Compound	Space group	Case	Method	Distance between the Mo-Mo neighbours that the load stretches most (at 10% tensile strain) [Å]	Distance between the Mo-Mo neighbours that the load stretches most (at 10.5% tensile strain) [Å]	Distance between the Mo-Mo neighbours that the load stretches most (at 11.2% tensile strain) [Å]	Distance between the Mo-Mo neighbours that the load stretches most (at 11.9% tensile strain) [Å]	Distance between the Mo-Mo neighbours that the load stretches most (at 12.5% tensile strain) [Å]
Mo (molybdenum)	Im-3m, No. 229	ordered alloy with lanthanum at a site fraction x = 1/16 on the molybdenum sublattice, charge-neutral Mo15La cell with Pm-3m symmetry, uniaxial tensile loading along [100], all other stress components relaxed to zero	r²SCAN	3.668	3.704	3.752	3.791	3.838